Computed values

Crystal & System & Method & Remark & Reaction threshold energy from thermochemistry at 0 K [eV] \\
\hline
the gas-phase dissociative electron attachment e⁻ + InCl2(OSiMe3) → InCl(OSiMe3)⁻ + Cl & - & PBE0-D3(BJ)//ωB97X-D3(BJ) & not checked against measurements & 0.57 \\
dissociative (e,2e) reaction of gas-phase ZrOF leading to neutral ZrF and the O⁺ ion & - & CCSD(T)//ωB97X-D3(BJ) & not checked against measurements; a ground state's spin is unsure & 21.16 \\
gas-phase ion-pair formation e⁻ + SiH3(OSiMe3) → SiH3⁻ + OSiMe3⁺ (rearranged) + e⁻ & - & B2GP-PLYP-D3(BJ)//ωB97X-D3(BJ) & not checked against measurements & 10.20 \\
the gas-phase dissociative ionization e⁻ + Fe(OH) → Fe + OH⁺ + 2 e⁻ & - & r²SCAN-D4//ωB97X-D3(BJ) & not checked against measurements; a ground state's spin is unsure & 16.74 \\
gas-phase dissociative ionization e⁻ + SnMe3(acac) → SnMe3⁺ + acac + 2 e⁻ & acac: acetylacetonato & PBE0-D3(BJ)//ωB97X-D3(BJ) & not checked against measurements & 9.44 \\
gas-phase dissociative electron attachment e⁻ + Sn(allyl)2 → Sn(allyl)⁻ (rearranged) + allyl & - & ωB97M-V//ωB97X-D3(BJ) & not checked against measurements & 1.14 \\
dissociative ionization of gas-phase RuO$_{2}$H by electron impact to give Ru(O)H⁺ + O + 2e⁻ & - & ωB97M-V//ωB97X-D3(BJ) & not checked against measurements; unsure, as CCSD(T) disagrees; a ground state's spin is unsure & 13.90 \\
electron-impact fragmentation of HfOCl$_{2}$ gas into the cation HfOCl⁺ and the atomic anion Cl⁻ & - & B2GP-PLYP-D3(BJ)//ωB97X-D3(BJ) & not checked against measurements & 9.09 \\